Simulation summary

| crystal | symmetry | method | r2SCAN gap with the coupling [eV] |
|---|---|---|---|
| SrMg2F6 | P-31m | r²SCAN + spin-orbit coupling | 7.99 |
| rubidium auride oxide (Rb3AuO) | P63/mmc | r²SCAN + spin-orbit coupling | 1.14 |
| Ge1 S3 Y1 | P21/c | r²SCAN + spin-orbit coupling | 2.22 |
| C9H6N12S4Zn4 | R3m | r²SCAN + spin-orbit coupling | 3.95 |
| Cl2 F1 La1 | C2/c | r²SCAN + spin-orbit coupling | 4.81 |
| F6 Ga1 In1 Si1 | P3m1 | r²SCAN + spin-orbit coupling | 4.49 |
| As4 Ba3 Sn2 | C2/c | r²SCAN + spin-orbit coupling | 0.79 |
| AgBi2SbO6 | R3 | r²SCAN + spin-orbit coupling | 2.41 |
| Br12 Ca1 Ge5 | C2/m | r²SCAN + spin-orbit coupling | 2.51 |
| ordered Cs0.5Rb0.5AlF4 | R-3 | r²SCAN + spin-orbit coupling | 7.61 |
| Ac1 Cr2 Na1 O8 | I-4m2 | r²SCAN + spin-orbit coupling | 2.74 |
| O6 Rh1 Sc1 Sr3 | R-3c | r²SCAN + spin-orbit coupling | 2.75 |
| AcGaO3 | Pm-3m | r²SCAN + spin-orbit coupling | 3.89 |
| O9 P2 Sr2 Ti1 | Cc | r²SCAN + spin-orbit coupling | 3.28 |
| Ba2SrCrN4 | Pmmn | r²SCAN + spin-orbit coupling | 1.23 |
| ordered Cs0.5Rb0.5AuO | Amm2 | r²SCAN + spin-orbit coupling | 1.64 |